Simulation summary

Task: estimate the RPBE//rev-vdW-DF2 result for the surface step Zr(CH3)2* → Zr(CH3)* + CH3* on Al-terminated ZrAl3(110) with the D0₂₃ structure (remark: this method puts whole depositions too far uphill).
Answer: surface reaction energy ΔE, each adsorbate in its own cell 0.20 eV

Q: What does HSE06-D3(BJ)//r²SCAN+rVV10 give for the reaction CH3* + H* → CH4(g) (recombinative desorption) at two bonded surface atoms (Ga-CH3 and N-H) on otherwise clean GaN(10-10), with one Si atom in the nearest like top site that isn't bonded to the site (1.32 nm² cell) (remark: not checked against measurements)?
A: The reaction energy ΔEr to the isolated products is 1.76 eV, the E_rxn, adsorbed final state, no desorption is 1.45 eV and the desorption energy of the gas-phase product is 0.31 eV.

Task: estimate the optB88-vdW//rev-vdW-DF2 result for the reaction Ti(CH3NCH2)(N(CH3)2)3* → Ti(N(CH3)2)3* + CH3NCH2* on Si/Ti-terminated C54-TiSi2(131) (axes a < b < c) (remark: this method puts whole depositions too far uphill).
Answer: surface reaction energy ΔE, each adsorbate in its own cell -1.25 eV

Q: What does RPBE//rev-vdW-DF2 give for NH3(a) → NH2(a) + H(a) on the Ir(211) surface with a preadsorbed fluorine density of 14.6 atoms/nm² (cell cross-section 1.09 nm^2) (remark: not checked against measurements; the layer rearranges into a lower form than its reference; the layer rearranges into a higher form than its reference, and a lower one may exist; the layer has a lower arrangement that the search missed)?
A: The surface reaction energy ΔE, each adsorbate in its own cell is 2.31 eV.

Task: estimate the optB88-vdW//rev-vdW-DF2 result for bond cleavage in SiH3CH3* to yield CH3* and SiH3* on the Si-terminated HfSi(210) slab (bulk cell with b < c < a) (remark: not checked against measurements).
Answer: surface reaction energy ΔE, each adsorbate in its own cell 0.60 eV

Q: What does optB88-vdW//rev-vdW-DF2 give for the elementary step SiH2F2* + * → SiHF2* + H* on Mo5Si3(110) with Si termination (remark: not checked against measurements)?
A: The surface reaction energy ΔE, each adsorbate in its own cell is -0.72 eV.

Task: estimate the RPBE//rev-vdW-DF2 result for the reaction H2* → 2 H* on Al/Ir-terminated IrAl(110) precovered with 11.7 H per nm² (cell cross-section 1.02 nm^2) (remark: not checked against measurements).
Answer: surface reaction energy ΔE, each adsorbate in its own cell -0.77 eV

Q: What does PBE0-D3(BJ) on r²SCAN+rVV10 geometries give for the reaction La-O + HBr → La-Br + H-O of one molecule with one La-O bond in non-crystalline La2Si2O7 (at one typical 2.64 Å bond of the attacked LaO8 unit, leaving-group O attached to 1 Si and 3 La, its other bonds at 94°, 98° and 113° to this one) (remark: the same calculation in r2SCAN+rVV10 missed its lab check on reaction energies; a learned potential made the glass; other bonds change too; the search is unsure in glasses with a metal; the molecule falls apart with no barrier; the attacked bond doesn't fully break)?
A: The reaction energy ΔE referenced to the isolated molecule and the bare glass, negative if favorable is -0.06 eV.